{"compound": "rhombohedral AlGaO3", "space_group": "R3m", "method": "SevenNet-0 (machine-learned potential)", "elastic stiffness coefficient c44 [GPa]": 99.62, "isotropic Poisson ratio (VRH)": 0.307, "polycrystalline P-wave velocity [km/s]": 7.828, "transverse wave speed cT in a polycrystalline solid [km/s]": 4.134, "elastic Debye temperature θD [K]": 641.5}
{"compound": "monoclinic In5P2AsN2", "space_group": "Cm", "method": "r2SCAN", "average distance from the N site to its 4 nearest neighbors [Å]": 2.224}
{"compound": "orthorhombic ordered Mg0.25Zn0.75O", "space_group": "Amm2", "method": "PBE", "formation energy from the elements [eV/atom]": -1.74}
{"compound": "hexagonal Co6WTa", "space_group": "P-6m2", "method": "AM05", "DOS near EF (about ±0.2 eV) [states/eV per atom]": 0.977}
{"compound": "hexagonal Sr2BaCl6", "space_group": "P-6", "method": "PBEsol", "cell volume per atom [Å3/atom]": 25.6}
{"compound": "trigonal PdPtCo", "space_group": "P3m1", "method": "PW91", "total magnetic moment per atom [Bohr magnetons per atom]": 0.85}
{"compound": "rhombohedral ordered Cd0.5Zn0.5Te", "space_group": "R-3m", "system": "lattice fixed to that of PbZnTe2", "method": "vdW-DF-cx", "DOS near EF (about ±0.2 eV) [states/eV per atom]": 0.482, "average Fermi velocity [10⁵ m/s]": 4.675}
{"compound": "orthorhombic CuCsBr3", "space_group": "C222_1", "system": "(010) plane strained biaxially by -0.5%", "method": "PBEsol", "calculated minimum vertical band gap [eV]": 0.384}
{"compound": "trigonal PtSnS4", "space_group": "P-3m1", "method": "LDA", "CBM effective mass [m0]": 0.40}
{"compound": "cubic Laves phase Al2Lu", "method": "revPBE", "DOS near EF (about ±0.2 eV) [states/eV per atom]": 0.574}
{"compound": "W6PdZn", "space_group": "P4/mmm", "method": "PET-OMAD-S (machine-learned potential)", "cell volume per atom [Å3/atom]": 15.1}
{"compound": "tetragonal ordered ZnS0.8Se0.2", "space_group": "I-4m2", "method": "PET-OMat-S (machine-learned potential)", "cell volume per atom [Å3/atom]": 20.9}
{"compound": "cubic Ag8Ca3", "space_group": "Im-3m", "method": "PBEsol", "formation energy from the elements [eV/atom]": -0.22}
{"compound": "PtSnSe4", "system": "two-dimensional crystal, uniaxial ΔL/L0 = +1.2% along the in-plane direction orthogonal to a shortest lattice vector", "method": "PBE", "cell parameter a [Å]": 3.806, "lattice constant b [Å]": 6.668, "mean nearest-neighbor separation [Å]": 2.576, "thickness excluding van der Waals radii [Å]": 2.997, "min. Pt–1NN distance [Å]": 2.543, "longest Pt bond length in the first coordination shell [Å]": 2.544}
{"compound": "YCrO4", "space_group": "I41/a", "method": "PW91", "total magnetic moment per atom [Bohr magnetons per atom]": 0.17}
{"compound": "orthorhombic CuFeY", "space_group": "Imma", "system": "(001) plane strained biaxially by -2%", "method": "PBE", "cell volume per atom [Å3/atom]": 16.2}